According to PET-OMat-S (machine-learned potential), CaMgLa4Zn6 (space group #139) has a shear modulus (VRH average) of 18.09 GPa, a VRH Young's modulus of 47.18 GPa, a largest normal-mode wavenumber at the simulation cell's Brillouin-zone center of 185.3 cm-1, a mixing enthalpy with respect to P4/mmm CaLa2Zn3 and P4/mmm MgLa2Zn3 of -4.564 meV/atom, a Poisson's ratio (Voigt–Reuss–Hill average) of 0.304 and a longitudinal wave velocity of the polycrystalline aggregate of 3.397 km s⁻¹. According to rVV10, Zr2SeS3 (space group Pm) has a shear modulus (VRH average) of 23.40 GPa, a VRH Young's modulus of 58.10 GPa and a Poisson's ratio (Voigt–Reuss–Hill average) of 0.241. According to DFT (PBEsol), ZnHg2Se3 (space group #8) has a shear modulus (VRH average) of 17.81 GPa, a VRH Young's modulus of 48.25 GPa, a Poisson's ratio (Voigt–Reuss–Hill average) of 0.355, a longitudinal wave velocity of the polycrystalline aggregate of 3.288 km s⁻¹, a transverse wave speed c_T in a polycrystalline solid of 1.560 km s⁻¹ and a Debye temperature from elastic constants of 175.0 K. When AlYO3 (perovskite structure, Pnma) is measured, the longitudinal speed of sound is 8.12 km/s (polycrystal) and the transverse speed of sound is 4.57 km/s (polycrystal). At the SevenNet-0 (machine-learned potential) level, AlYO3 (space group #12) shows a shear modulus (VRH average) of 54.24 GPa, a VRH Young's modulus of 141.8 GPa, a largest normal-mode wavenumber at the simulation cell's Brillouin-zone center of 756.9 cm-1, a Poisson's ratio (Voigt–Reuss–Hill average) of 0.307, a longitudinal wave velocity of the polycrystalline aggregate of 6.793 km s⁻¹ and a transverse wave speed c_T in a polycrystalline solid of 3.587 km s⁻¹. At the PET-OMat-S (machine-learned potential) level, Nb8TaAl3Mo4 (space group Pm-3m) shows a shear modulus (VRH average) of 48.09 GPa, a VRH Young's modulus of 132.0 GPa, a largest normal-mode wavenumber at the simulation cell's Brillouin-zone center of 309.0 cm-1, a mixing enthalpy with respect to Fm-3m Nb2AlMo and Fm-3m Nb2TaMo of -30.58 meV/atom, a Poisson's ratio (Voigt–Reuss–Hill average) of 0.373 and a longitudinal wave velocity of the polycrystalline aggregate of 5.321 km s⁻¹. According to DFT (PBEsol), Rb2PdSSe (space group #44) has a shear modulus (VRH average) of 15.52 GPa, a VRH Young's modulus of 40.16 GPa, a Poisson's ratio (Voigt–Reuss–Hill average) of 0.293, a longitudinal wave velocity of the polycrystalline aggregate of 3.341 km s⁻¹ and a transverse wave speed c_T in a polycrystalline solid of 1.806 km s⁻¹. According to PET-OMat-S (machine-learned potential), CaNi2Ga2 (space group P4/nmm) has a shear modulus (VRH average) of 19.02 GPa, a VRH Young's modulus of 52.99 GPa, a C11 of 118.4 GPa, a C12 of 44.17 GPa, a C13 of 83.13 GPa and a C33 of 104.0 GPa. At the PET-OMat-S (machine-learned potential) level, Ti4FeNi (space group #123) shows a shear modulus (VRH average) of 60.33 GPa, a VRH Young's modulus of 158.2 GPa, a C11 of 245.8 GPa, a C12 of 83.04 GPa, a C13 of 103.8 GPa and a C33 of 190.5 GPa. According to MACE-MPA-0 (machine-learned potential), ThNp3O4Se4 (space group #107) has a shear modulus (VRH average) of 45.76 GPa, a VRH Young's modulus of 118.3 GPa, a largest normal-mode wavenumber at the simulation cell's Brillouin-zone center of 478.4 cm-1, a mixing enthalpy with respect to P4/nmm NpOSe and P4/nmm ThOSe of 27.15 meV/atom, a Poisson's ratio (Voigt–Reuss–Hill average) of 0.293 and a longitudinal wave velocity of the polycrystalline aggregate of 3.930 km s⁻¹. According to MACE-MPA-0 (machine-learned potential), Al9NiPt5 (space group #146) has a shear modulus (VRH average) of 73.54 GPa, a VRH Young's modulus of 190.9 GPa, a largest normal-mode wavenumber at the simulation cell's Brillouin-zone center of 353.8 cm-1, a mixing enthalpy with respect to P-3m1 Al3Ni2 and P-3m1 Al3Pt2 of 6.965 meV/atom, a Poisson's ratio (Voigt–Reuss–Hill average) of 0.298 and a longitudinal wave velocity of the polycrystalline aggregate of 5.349 km s⁻¹. At the PET-MAD-S 1.6+D3(BJ) (machine-learned potential) level, Bi2PoSe2 (space group R3m) shows a shear modulus (VRH average) of 17.45 GPa, a VRH Young's modulus of 44.94 GPa, a C11 of 69.99 GPa, a C12 of 23.05 GPa, a C13 of 25.11 GPa and a C33 of 41.01 GPa. According to PET-MAD-S 1.6 (machine-learned potential), CaScSe2 (space group #129) has a shear modulus (VRH average) of 36.70 GPa, a VRH Young's modulus of 92.06 GPa, a C11 of 111.7 GPa, a C12 of 62.92 GPa, a C13 of 19.12 GPa and a C33 of 136.6 GPa. According to hybrid DFT (HSE06), K3Rb2AuO2Te (space group #115) has a shear modulus (VRH average) of 10.43 GPa, a VRH Young's modulus of 27.10 GPa, a mixing enthalpy with respect to P4/mmm K5AuO2Te and P4/mmm Rb5AuO2Te of 9.211 meV/atom, a Poisson's ratio (Voigt–Reuss–Hill average) of 0.300, a longitudinal wave velocity of the polycrystalline aggregate of 3.124 km s⁻¹ and a transverse wave speed c_T in a polycrystalline solid of 1.671 km s⁻¹. At the PET-MAD-S 1.6 (machine-learned potential) level, MgLaAu4Zn2 (space group R-3m) shows a shear modulus (VRH average) of 23.07 GPa, a VRH Young's modulus of 63.32 GPa, a C11 of 136.9 GPa, a C12 of 70.54 GPa, a C13 of 60.88 GPa and a C33 of 100.2 GPa. At the EAM (force field) level, PtCuAl6 (space group Pmmm) shows a shear modulus (VRH average) of 42.23 GPa, a VRH Young's modulus of 109.9 GPa and a Poisson's ratio (Voigt–Reuss–Hill average) of 0.301. According to Stillinger-Weber (force field), Hg3STe2 (space group #36) has a shear modulus (VRH average) of 16.02 GPa, a VRH Young's modulus of 43.30 GPa, a Poisson's ratio (Voigt–Reuss–Hill average) of 0.351, a longitudinal wave velocity of the polycrystalline aggregate of 2.943 km s⁻¹, a transverse wave speed c_T in a polycrystalline solid of 1.410 km s⁻¹ and a Debye temperature from elastic constants of 151.0 K. At the PET-OMAD-S (machine-learned potential) level, RhAg2Zn3 (space group #123) shows a shear modulus (VRH average) of 41.69 GPa, a VRH Young's modulus of 112.2 GPa, a C11 of 164.6 GPa, a C12 of 100.5 GPa, a C13 of 109.8 GPa and a C33 of 130.3 GPa. At the PET-OMat-S (machine-learned potential) level, CdHg2Zn2S5 (space group #8) shows a shear modulus (VRH average) of 22.02 GPa, a VRH Young's modulus of 58.50 GPa, a largest normal-mode wavenumber at the simulation cell's Brillouin-zone center of 297.9 cm-1, a mixing enthalpy with respect to Cm Hg3Zn2S5 and Cm Cd3Zn2S5 of 0.688 meV/atom, a Poisson's ratio (Voigt–Reuss–Hill average) of 0.329 and a longitudinal wave velocity of the polycrystalline aggregate of 3.924 km s⁻¹. According to PET-MAD-S 1.6 (machine-learned potential), Rb3KZnP2 (space group #160) has a shear modulus (VRH average) of 6.82 GPa, a VRH Young's modulus of 18.03 GPa, a largest normal-mode wavenumber at the simulation cell's Brillouin-zone center of 417.9 cm-1, a mixing enthalpy with respect to R-3m K4ZnP2 and R-3m Rb4ZnP2 of 4.882 meV/atom, a Poisson's ratio (Voigt–Reuss–Hill average) of 0.321 and a longitudinal wave velocity of the polycrystalline aggregate of 3.099 km s⁻¹. According to SevenNet-l3i5 (machine-learned potential), K2Cd2STeSe (space group #8) has a shear modulus (VRH average) of 7.26 GPa, a VRH Young's modulus of 18.92 GPa, a largest normal-mode wavenumber at the simulation cell's Brillouin-zone center of 287.6 cm-1, a mixing enthalpy with respect to C2/m K2Cd2STe2 and C2/m K2Cd2SSe2 of 3.001 meV/atom, a Poisson's ratio (Voigt–Reuss–Hill average) of 0.303 and a longitudinal wave velocity of the polycrystalline aggregate of 2.576 km s⁻¹. At the PET-OMat-S (machine-learned potential) level, ScPdGa (space group #189) shows a shear modulus (VRH average) of 43.08 GPa, a VRH Young's modulus of 113.5 GPa, a C11 of 171.8 GPa, a C12 of 84.10 GPa, a C13 of 81.75 GPa and a C33 of 116.0 GPa. According to PET-MAD-S 1.6 (machine-learned potential), RaPbTeO6 (space group #149) has a shear modulus (VRH average) of 37.12 GPa, a VRH Young's modulus of 95.77 GPa, a C11 of 161.2 GPa, a C12 of 82.09 GPa, a C13 of 44.57 GPa and a C33 of 80.44 GPa. At the DFT (PBEsol) level, Ga3FeN4 (space group #215) (remark: not the ground state) shows a shear modulus (VRH average) of 85.75 GPa, a VRH Young's modulus of 222.6 GPa, a largest normal-mode wavenumber at the simulation cell's Brillouin-zone center of 646.9 cm-1, a maximum spin magnetic moment on a single atom of 3.731 μB, a mixing enthalpy with respect to F-43m GaN and F-43m FeN of 212.2 meV/atom and a Poisson's ratio (Voigt–Reuss–Hill average) of 0.298. At the DFT (PBEsol) level, Rb2MnHgCl6 (space group #225) (remark: not the ground state) shows a shear modulus (VRH average) of 10.12 GPa, a VRH Young's modulus of 27.77 GPa, a C11 of 47.49 GPa, a C12 of 30.34 GPa, a C44 of 11.31 GPa and a maximum spin magnetic moment on a single atom of 4.303 μB.